DFT results

At the r2SCAN+rVV10 with HSE06 band edges level, Aem2 Ta3S2(010) on F-43m HfPdSn(110) (remark: this method failed a lab check: a barrier's change between two metals on one substrate) shows a φBn of 0.27 eV and a φBp of 0.31 eV.